At the GGA-PBEsol level, Ta substituting for Al in WAlO4 (C2/m) (25% Ta) shows a calculated largest gap near EF of 0.731 eV and a calculated energy gap between occupied and unoccupied states of 0.000 eV. According to r2SCANh, a neutral Mg-on-Sn antisite in MgGaSnN3 (Cc) (36-atom cell) has a calculated largest gap near EF of 1.238 eV, a calculated energy gap between occupied and unoccupied states of 0.811 eV, a net magnetic moment of the simulation cell (spin only) of 2 μB and a largest atomic spin magnetic moment of 0.650 μB. According to r2SCAN+D3(BJ), GeS4Se6Sn4 (P1, triclinic) has a calculated largest gap near EF of 0.713 eV and a calculated energy gap between occupied and unoccupied states of 0.713 eV. According to GGA-PBEsol, Mo substituting for Ta in Mg4AlTaO8 (F-43m) (1 in 4) has a calculated largest gap near EF of 2.623 eV and a calculated energy gap between occupied and unoccupied states of 0.000 eV. At the DD-r2SCANH level, AlGa3In2N6 (R3, rhombohedral) shows a calculated largest gap near EF of 2.688 eV and a calculated energy gap between occupied and unoccupied states of 2.688 eV. According to HSE06 hybrid DFT, a substitutional Si impurity at the Sb site (Si_Sb) (site 2 of 2) in Al3Ga2P3Sb2 (Cm, monoclinic) (substituted fraction x = 1/6) has a calculated largest gap near EF of 0.958 eV and a calculated energy gap between occupied and unoccupied states of 0.000 eV. At the HSE06 hybrid DFT level, Mo4SSe2Te5 (Cm, monoclinic) shows a calculated largest gap near EF of 1.103 eV and a calculated energy gap between occupied and unoccupied states of 1.103 eV. At the r2SCAN+rVV10 level, BaCaHf2O6 (Imm2, orthorhombic) shows a calculated largest gap near EF of 4.653 eV and a calculated energy gap between occupied and unoccupied states of 4.653 eV. According to HSE06 hybrid DFT, a neutral Al-on-In antisite (site 4 of 4) in In5Al3As8 (P222) (32-atom cell) has a calculated largest gap near EF of 1.272 eV and a calculated energy gap between occupied and unoccupied states of 1.272 eV. At the mBJ level, a neutral Na-on-Li antisite defect (Na_Li) in Li2NaSb (Fm-3m, cubic) (periodic cell with 32 atoms) shows a calculated largest gap near EF of 1.511 eV and a calculated energy gap between occupied and unoccupied states of 1.511 eV. According to HSE06 hybrid DFT, a substitutional Co impurity at the Li site (Co_Li) (8-fold site) in Li9NS3 (Pm-3m, cubic) (substituted fraction x = 1/36) has a calculated largest gap near EF of 2.166 eV, a calculated energy gap between occupied and unoccupied states of 2.166 eV, a net magnetic moment of the simulation cell (spin only) of 2 μB and a largest atomic spin magnetic moment of 1.892 μB. At the HSE06 hybrid DFT level, a substitutional In impurity at the Al site (In_Al) (site 1 of 3) in Al3GaPSb3 (Pm, monoclinic) (substituted fraction x = 1/12) shows a calculated largest gap near EF of 0.897 eV and a calculated energy gap between occupied and unoccupied states of 0.897 eV. According to HSE06 hybrid DFT, a substitutional Sn impurity at the Ge site (Sn_Ge) in Cs2GeSb2 (C2/c, monoclinic) (substituted fraction x = 1/6) has a calculated largest gap near EF of 1.073 eV and a calculated energy gap between occupied and unoccupied states of 1.073 eV. According to HSEsol, Te substituting for Br in a sheet of Sc2O2ClBr (1 in 4) has a calculated largest gap near EF of 1.818 eV, a calculated energy gap between occupied and unoccupied states of 1.078 eV, a net magnetic moment of the simulation cell (spin only) of 1 μB and a largest atomic spin magnetic moment of 0.590 μB. At the MS-B86bl level, a substitutional Cl impurity at the O site (Cl_O) (site 1 of 4) in mullite-type Bi2Fe4O9 (substituted fraction x = 1/18) (remark: not the ground state) shows a calculated largest gap near EF of 0.252 eV and a calculated energy gap between occupied and unoccupied states of 0.000 eV. Experimentally, undoped Bi2Fe4O9 (Pbam) has a band gap of 2.1 eV (approximate value). According to r2SCAN meta-GGA, a substitutional Al impurity at the Pt site (Al_Pt) (site 2 of 2) in HfPt3S8 (C2/m, monoclinic) (substituted fraction x = 1/9) has a calculated largest gap near EF of 0.749 eV and a calculated energy gap between occupied and unoccupied states of 0.000 eV.